Simulation summary

Within r2SCAN on HSE06 geometries, Ge on Si's site in alpha-quartz SiO2 [P3221] (charge -1, spin 1/2, about C1 symmetry, nucleus: O with 1 Si at 1.58 Å and 1 Ge at 1.81 Å, 1.81 Å from the atom with the most spin) (remark: a lower, rearranged state exists) is found to have an electric quadrupole interaction constant eQV_zz/h of O-17 of -5.85 MHz and a net unpaired spin inside the atomic Voronoi polyhedron of 0.024 electrons.